At the DFT-PBEsol level, ZrSSe [Cm] shows a mean distance d_avg of the 6 nearest atoms from the Zr site of 2.614 Å.